Calculated properties

Formula	System	Method	Remark	Initial-state indium 1s core-electron binding energy minus its mean value in the film without defects [eV]	In 1s binding energy shift in the initial-state approximation, relative to the same atom without the defect [eV]
glassy InGaZnO<sub>4</sub>	In atom (bonded to 5 O; 3.82 Å from the defect) at interstitial H (charge -1; as H on metal; nearest metals Zn at 1.6 Å, Zn at 1.8 Å, In at 2.7 Å, In at 2.7 Å and Zn at 3.2 Å)	r2SCAN meta-GGA	not checked against measurements; a learned potential made the glass; usually not the lowest form at this charge; includes a lasting rearrangement of the glass; without the cell's charged background, about 0.2 eV higher per unit of positive charge; with the core hole its sign may differ	0.34	0.04